Calculated properties

formula	symmetry	method	reflectance at 450 nm [%]	reflectance at 550 nm [%]	reflectance at 633 nm [%]	reflectance at 650 nm [%]
Yb3Co2H12	No. 164	r2SCAN meta-GGA	17	13	10	9
BaHf2CuP4	Cmcm	r2SCAN meta-GGA	45	45	44	44
MoNiB	No. 62	r2SCAN meta-GGA	55	58	57	57
Cs4Au3Tl	No. 25	r2SCAN meta-GGA	29	25	22	22
Y5Ni2Se2	Cmce	r2SCAN meta-GGA	38	41	45	45
ThSc3Ru4	No. 166	r2SCAN meta-GGA	46	47	51	51
YPd5Sn	No. 123	r2SCAN meta-GGA	54	57	60	60
SrAgZnGe2	I-4m2	r2SCAN meta-GGA	51	46	44	43
CaRhGa	No. 62	r2SCAN meta-GGA	49	55	58	57
Mg2In2Bi	No. 2	r2SCAN+rVV10	79	76	77	77
YNiP2	No. 119	r2SCAN meta-GGA	41	45	43	43
Ni2SnTe	No. 187	r2SCAN meta-GGA	48	48	49	49
Co2CrGe Heusler alloy	-	r2SCAN meta-GGA	54	50	48	47
Nb12PdGa3	No. 47	r2SCAN meta-GGA	57	62	66	65
Sc2W2Si2C	C2/m	r2SCAN meta-GGA	49	49	48	48
Y4PTe3	Cmmm	r2SCAN+rVV10	23	24	24	27